DFT results

We ran PBEsol on the (11-20) surface of IrCo4Ni3 (space group P3m1) (6.3 Å film) and found that its net magnetic moment μ is 1.1 Bohr magnetons per atom. We ran PET-OMAD-S (machine-learned potential) on AgTaN2 (silver tantalum nitride) (space group I-42d, no. 122) and found that its C44 is 23.59 GPa, its maximum zone-centre vibrational frequency of the computational cell is 907.4 cm⁻¹, its Poisson's ratio (Voigt–Reuss–Hill average) is 0.415, its polycrystalline longitudinal sound velocity is 4.286 km s⁻¹, its v_t (polycrystal) is 1.632 km s⁻¹ and its elastic Debye temperature θ_D is 226.7 K. We ran r2SCAN on InGaAlN3 (indium gallium aluminum nitride) (space group P3m1, no. 156) and found that its unit-cell parameter a is 3.263 angstrom and its length of lattice vector c is 8.082 angstrom. When WCo4 (space group I4/m) is calculated with r2SCAN, the mean density of states in a window of roughly ±0.4 eV centred on E_F is 0.839 states/eV per atom, the spin polarisation near the Fermi level is -60.05 % and the maximum site-projected spin moment is 1.412 μ_B. We ran r²SCAN+rVV10 on the (001) surface of CsLiI2 (space group P4/nmm) (10.5 Å film) (remark: doubtful: it includes the strain energy of another functional's geometry) and found that its surface energy σ is 0.1 J m⁻². When InKSbH (space group R3m, no. 160) is calculated with r2SCAN, the E_form is -0.4 eV/atom. We ran r2SCAN on intermetallic MgPt2In(100) surface (space group I4/mmm, no. 139) (10.4 Å thick) and found that its vacuum work function is 4.2 eV. When GeBiSbTe4 (space group Cm) is calculated with SCAN+rVV10 (remark: doubtful: it includes the strain energy of another functional's geometry), the E_form is -0.1 eV/atom. When intermetallic WPd12 (space group Im-3, no. 204) is calculated with PBEsol, the bulk modulus is 193 GPa. When the (101) surface of Ag2HgBr4 (space group I-42m) (10.7 Å film) is calculated with TASK, the E_vac − E_VBM is 6.9 eV. When Co at the Ir position (site 1 of 3) in La2TiIr4Ge3 (lanthanum titanium iridium germanide) (space group C222, no. 21) (1 out of 12) is calculated with r²SCAN+rVV10, the substitution energy is 1.0 eV. We ran PET-OMAD-S (machine-learned potential) on Ti5WRu4 (space group P4/mmm) and found that its bulk modulus is 201 GPa. We ran r2SCAN on Br substituting for S in Cu2STe (space group P4mm) (25% Br) and found that its mean density of states in a window of roughly ±0.4 eV centred on E_F is 0.532 states/eV per atom. When C at the Be position in B3 BeS (1 out of 27) is calculated with PBEsol, the substitution energy is 7.0 eV. When Ni at the Fe position in RbFeS2 (rubidium iron sulfide) (space group Immm, no. 71) (1 out of 8) is calculated with LDA, the net spin magnetic moment per cell is 2 μ_B and the maximum site-projected spin moment is 3.035 μ_B. We ran r2SCAN on the (101) surface of ZrTa2Si2 (space group P4/mbm) (9.3 Å film) and found that its surface energy σ is 2.7 J m⁻². When intermetallic FeCo6Pd(11-20) surface (space group P3m1, no. 156) (6.3 Å thick) is calculated with HSE12, the maximum site-projected spin moment is 3.283 μ_B. When a (10-10)-oriented film of Sr6RhSb2 (strontium rhodium antimonide) (slab thickness of about 8 Å, indexed in the ordered cell, Sr atoms nearest the surface replaced with Ba) is calculated with r2SCAN, the vacuum work function is 2.1 eV. When the (11-20) surface of YPd2ZnGa2 (space group P-3m1) (8.5 Å film) is calculated with HISS, the calculated bandgap is 0.0 eV. We ran revTPSS on ZrHf3Se7Te (space group P3m1, no. 156) and found that its mean density of states in a window of roughly ±0.4 eV centred on E_F is 0.183 states/eV per atom. When the (010) surface of Pb3Zn2S5 (space group C2/m) (8.2 Å film) is calculated with r²SCAN+rVV10, the EA is 3.3 eV. We ran r2SCAN on intermetallic Ru3CoNi2Al6 (space group Amm2, no. 38) and found that its unit-cell parameter a is 2.963 angstrom, its b lattice parameter is 5.881 angstrom and its length of lattice vector c is 17.21 angstrom. When the (100) surface of Na2ZnSiSe4 (space group I-4) (10.0 Å film) is calculated with LDA, the calculated bandgap is 2.2 eV. When V2FeS4 (space group Pm) is calculated with PET-OMat-S (machine-learned potential), the isotropic shear modulus μ (Hill approximation) is 39.34 GPa, the Young's modulus (Voigt–Reuss–Hill average) is 97.39 GPa, the maximum zone-centre vibrational frequency of the computational cell is 411.8 cm⁻¹, the ΔE_mix vs. P63/m V3S4 and P63/m Fe3S4 is -5.456 meV atom⁻¹, the Poisson's ratio (Voigt–Reuss–Hill average) is 0.238 and the polycrystalline longitudinal sound velocity is 5.246 km s⁻¹.